Simulation summary

When InAlSe3 (R3m) is calculated with SevenNet-l3i5+D3(BJ) (machine-learned potential), the bulk modulus K is 34 GPa.
When K4Sn2Ge2As2SbP (Cm) (1/1 superlattice) is calculated with r2SCAN, the cell volume per atom is 30 Å³ per atom.
When the Zr-Au-In compound Zr3Au2In (P4/mmm) is calculated with BEEF-vdW, the density of electronic states g(E) within roughly 0.4 eV on either side of the Fermi level is 0.945 states/eV per atom.
We ran r2SCAN on AgGaS2 (P3m1) and found that its hole effective mass m_h* harmonically averaged over directions is 0.562 m0.
When lithium copper aluminum selenide (LiCuAl2Se4) (I-4) is calculated with PET-OMat-S (machine-learned potential), the elastic stiffness coefficient c44 is 32.17 GPa, the polycrystalline Poisson's ratio ν (Hill average) is 0.298, the polycrystalline longitudinal sound velocity is 4.502 km s⁻¹, the transverse acoustic velocity v_T in polycrystalline form is 2.414 km s⁻¹ and the Debye temperature Θ_D from the average sound velocity is 283.2 K.
We ran r2SCAN on RbCsKCu3P2 (R3m) (1/1 superlattice) and found that its cell volume per atom is 26 Å³ per atom.
When the Ta-W-Ti compound Ta2WTi (P4/mmm) is calculated with r2SCAN, the volumetric mass density is 14.31 g/cm³, the nearest-neighbor distance averaged over all atoms is 2.796 Å, the unit-cell parameter a is 3.236 Å, the cell length c is 6.577 Å and the average distance from Ti to its 14 nearest neighbors is 3.031 Å.
When ZrSnS2TeSe (Cc) (1/1 superlattice) is calculated with SevenNet-l3i5 (machine-learned potential), the E_f is -0.8 eV atom⁻¹.
We ran BEEF-vdW on a nanosheet of GaTeSiAs (bilayer, 0° twist, Te atop Te) (remark: doubtful) and found that its CBM depth below vacuum is 4.7 eV.
When barium tantalum oxide (BaTaO3) (Pm-3m) is calculated with HSE06, the computed energy band gap is 0.0 eV.
When NiGe2 (Pnnm) is calculated with LDA (remark: doubtful: it includes the strain energy of another functional's geometry), the E_f is -0.2 eV atom⁻¹.
When the Fe-Co-Pd-Ni compound Fe2CoPdNi4 (P4/mmm) (1/1 superlattice) is calculated with MACE-MPA-0 (machine-learned potential), the elastic stiffness coefficient c44 is 124.9 GPa, the polycrystalline Poisson's ratio ν (Hill average) is 0.299, the polycrystalline longitudinal sound velocity is 5.926 km s⁻¹, the transverse acoustic velocity v_T in polycrystalline form is 3.173 km s⁻¹ and the Debye temperature Θ_D from the average sound velocity is 462.8 K.